PET-MAD-S 1.6 (machine-learned potential) predicts that Sc3AlInN5 (Cm) has a bulk modulus B0 of 203 GPa.